Si (space group Fd-3m), interstitial Ga at the perfect 60° dislocation, Burgers vector 1/2⟨110⟩, line along ⟨110⟩, glide plane (111), core structure: glide set, with a 5/7 ring and its core atoms paired along the line, one defect per 15.4 Å of line by HSE06 on r²SCAN geometries (remark: the same calculation in r2SCAN missed its lab check) → dislocation binding energy for a Fermi level 0.23 eV above the valence band maximum, positive if attractive 1.83 eV, dislocation binding energy for a Fermi level 0.73 eV above the valence band maximum, positive if attractive 1.83 eV
GaAs (space group F-43m), Ge on As's site at the As core of the perfect 60° dislocation, Burgers vector 1/2⟨110⟩, line along ⟨110⟩, glide plane (111), core structure: glide set, with a 5/7 ring and a single period, one defect per 16.0 Å of line by HSE06 on r²SCAN geometries (remark: the same calculation in r2SCAN missed its lab check in Si; includes the potential of a charged line, which depends on the cell) → dislocation binding energy for a Fermi level 0.17 eV above the valence band maximum, positive if attractive 1.78 eV, dislocation binding energy for a Fermi level 1.08 eV above the valence band maximum, positive if attractive 0.25 eV
SiC (space group F-43m), As on Si's site at the C core of the Lomer edge dislocation, Burgers vector 1/2⟨110⟩, line along ⟨110⟩, glide plane (001), core structure: 5/7 ring, one defect per 12.3 Å of line by dielectric-dependent r²SCAN hybrid on r²SCAN geometries (remark: the same calculation in r2SCAN missed its lab check in Si; the crystal between the cell's cores is strongly sheared) → segregation energy to the dislocation for charge state +1, sign chosen so that positive means attraction 0.07 eV